At the hybrid DFT (HSE06) level, the (Ga_In + Sn_In) complex in c-indium oxide shows a net magnetic moment of the defect with charge +1 of 0 μ_B.
According to hybrid DFT (HSE06), C on Al's site next to Ge on Al's site in α-Al2O3 in R-3c (remark: C_Al–Ge_Al(-3) has rearranged away from the named sites; the host may rearrange around C_Al–Ge_Al(-3)) has a net magnetic moment of the defect with charge -3 of 1 μ_B.
At the hybrid DFT (HSE06) level, S on O's site next to interstitial Ga in beta-Ga2O3 in C2/m (remark: S_O–Ga_i(+7) may not be converged) shows a net magnetic moment of the defect with charge +7 of 0 μ_B.
At the hybrid DFT (HSE06) level, Ge on Y's site in cubic Y2O3 in Ia-3 shows a net magnetic moment of the defect with charge +1 of 0 μ_B and a net magnetic moment of the defect with charge -1 of 0 μ_B.
At the hybrid DFT (HSE06) level, the (v_S + v_S) complex in sphalerite (zinc sulfide) shows a net magnetic moment of the defect with charge +4 of 0 μ_B, a net magnetic moment of the defect with charge +2 of 0 μ_B, a net magnetic moment of the defect with charge 0 of 0 μ_B and a net magnetic moment of the defect with charge -2 of 0 μ_B.
At the hybrid DFT (HSE06) level, the (Sb_Ge + Si_Ge) complex in diamond-cubic germanium in Fd-3m, #227 shows a net magnetic moment of the defect with charge +1 of 0 μ_B.
At the hybrid DFT (HSE06) level, the (C_O + Si_Zr) complex in baddeleyite (zirconia) shows a net magnetic moment of the defect with charge +4 of 0 μ_B, a net magnetic moment of the defect with charge +3 of 1 μ_B, a net magnetic moment of the defect with charge +2 of 0 μ_B and a net magnetic moment of the defect with charge -2 of 0 μ_B.
At the hybrid DFT (HSE06) level, the (Cl_O + Mg_Cu) complex in cuprite cuprous oxide (remark: Cl_O–Mg_Cu can rearrange into a lower defect) shows a net magnetic moment of the defect with charge +2 of 0 μ_B, a net magnetic moment of the defect with charge +1 of 1 μ_B and a net magnetic moment of the defect with charge -1 of 1 μ_B.
According to hybrid DFT (HSE06), the (Al_Si + F_i) complex in c-silicon has a net magnetic moment of the defect with charge 0 of 0 μ_B.
At the hybrid DFT (HSE06) level, a vacancy of Mo next to interstitial H in 2H-MoS2 in P63/mmc shows a net magnetic moment of the defect with charge 0 of 1 μ_B.
According to hybrid DFT (HSE06), the (As_N + Ca_Ga) complex in wurtzite gallium nitride in P63mc, #186 (remark: As_N–Ca_Ga can rearrange into a lower defect) has a net magnetic moment of the defect with charge +3 of 0 μ_B, a net magnetic moment of the defect with charge +2 of 1 μ_B, a net magnetic moment of the defect with charge +1 of 0 μ_B, a net magnetic moment of the defect with charge 0 of 1 μ_B and a net magnetic moment of the defect with charge -1 of 0 μ_B.
According to hybrid DFT (HSE06), the (La_Hf + La_Hf) complex in polar orthorhombic hafnium oxide in Pca21, #29 (remark: the host may rearrange around La_Hf–La_Hf(+2)) has a net magnetic moment of the defect with charge +2 of 2 μ_B.